| Formula | Symmetry | System | Functional | Remark | Result |
|---|---|---|---|---|---|
| monoclinic N6 Sc1 Y5 | #12 | Co replacing Sc | r2SCAN with HSE06 band edges | further charges may be stable | unpaired electrons (charge +1) 5; unpaired electrons (charge 0) 4; unpaired electrons (charge -1) 3 |
| gamma-BiBO | - | Pb replacing Bi | r2SCAN with HSE06 band edges | - | unpaired electrons (charge +1) 0.00; unpaired electrons (charge 0) 1; unpaired electrons (charge -1) 0.00 |
| triclinic P1 S1 Se3 Y1 | #2 | vacant S site | r2SCAN+rVV10 with HSE06 band edges | further charges may be stable | unpaired electrons (charge +1) 1; unpaired electrons (charge 0) 0.00 |
| m-zirconium oxide | - | vacant Zr site | r2SCAN with HSE06 band edges | further charges may be stable | unpaired electrons (charge +2) 0.00; unpaired electrons (charge +1) 1; unpaired electrons (charge 0) 0.00; unpaired electrons (charge -4) 0.00 |
| tetragonal Cu2 O4 Sr1 | #88 | Cl replacing O | r2SCAN with HSE06 band edges | - | unpaired electrons (charge +1) 0.00; unpaired electrons (charge 0) 1 |
| monoclinic Hf1 Se3 Tl2 | #11 | vacant Se site, 2e (0.13, 0.25, 0.69) | r2SCAN+rVV10 with HSE06 band edges | further charges may be stable | unpaired electrons (charge +2) 0.00; unpaired electrons (charge +1) 1; unpaired electrons (charge 0) 0.00 |
| cubic aluminium nitride | #225 | C replacing N | r2SCAN with HSE06 band edges | further charges may be stable | unpaired electrons (charge +1) 2; unpaired electrons (charge 0) 1; unpaired electrons (charge -1) 0.00 |
| tetragonal Al1 In1 Mg1 Te4 | #82 | In on the Mg site | r2SCAN+rVV10 with HSE06 band edges | - | unpaired electrons (charge +1) 0.00; unpaired electrons (charge 0) 1; unpaired electrons (charge -1) 0.00 |
| orthorhombic potassium triniobate | #63 | interstitial O | r2SCAN with HSE06 band edges | further charges may be stable | unpaired electrons (charge +3) 1; unpaired electrons (charge +1) 1; unpaired electrons (charge 0) 0.00; unpaired electrons (charge -2) 0.00 |
| monoclinic C6H2PO2F5 | #4 | vacant H site, 2a site at (0.47, 0.0, 0.89) | r2SCAN+rVV10 with HSE06 band edges | - | unpaired electrons (charge +1) 0.00; unpaired electrons (charge 0) 1; unpaired electrons (charge -1) 0.00 |
| 2H-molybdenum(IV) selenide | - | vacant Mo site | r2SCAN+rVV10 with HSE06 band edges | The perfect crystal gains by a distortion that a defect or a carrier set off in another calculation, so it is probably unstable at 0 K, and these numbers are for the undistorted form | unpaired electrons (charge +1) 3; unpaired electrons (charge 0) 2; unpaired electrons (charge -1) 3; unpaired electrons (charge -2) 2; unpaired electrons (charge -3) 1 |
| monoclinic Ca5 O6 Zn1 | #12 | Cl replacing O, Wyckoff 8j, x = 0.24, y = 0.34, z = 0.75 | r2SCAN with HSE06 band edges | further charges may be stable | unpaired electrons (charge +1) 0.00; unpaired electrons (charge 0) 1 |